Simulation summary

ZrCl3 (P63/mcm), W substituting for Zr, 1 in 6 | PET-OMat-S (machine-learned potential) (remark: doubtful: it includes the strain energy of another functional's geometry) | energy of substitution 4.31 eV
Cd2AlNbS6 (R3), neutral cadmium self-interstitial, 30-atom supercell | GGA-PBE | maximum host-atom displacement 1.349 angstrom
chalcopyrite CdSnSb2, substitutional indium on the tin site, doped with 12.5% indium and biaxially strained by +0.75% in the (001) plane | GGA-PBEsol | unit cell dimension a 6.545 angstrom | mean dopant–neighbour distance over the 4 closest atoms 2.814 angstrom | volume change per atom -0.313 %
ordered PtGe0.5Si0.5 (Pmma), (100) surface plane, film 7.4 angstroms in thickness | r²SCAN | density of electronic states g(E) within roughly 0.2 eV on either side of the Fermi level 0.235 states/eV per atom
NiAl3 (R-3m), (11-20) surface, 5.7 Å film | GGA-PBEsol | surface energy per unit area 1.55 J/m^2
ordered In0.8Ga0.2Te (R-3m), substitutional bromine on the tellurium site (site 2 of 3), 20% Br-doped | GGA-PBE | unit cell dimension a 4.346 angstrom | c lattice constant 57.42 angstrom | mean dopant–neighbour distance over the 6 closest atoms 3.272 angstrom | volume change per atom 4.201 %
antifluorite Li2Se (Fm-3m) | GGA-PBE | unit cell dimension a 6.005 angstrom | crystallographic density Dx 2.848 g/cc | mean distance to the closest neighbouring atom 2.600 angstrom | average distance between Se and its 8 nearest neighbours 2.600 angstrom [measured: a = 6.01 Å (cF12), density 2.91 g/cm³]
NiCuAl (P3m1) | GGA-PBEsol | density of electronic states g(E) within roughly 0.2 eV on either side of the Fermi level 0.540 states/eV per atom | average vF 4.847 10⁵ m/s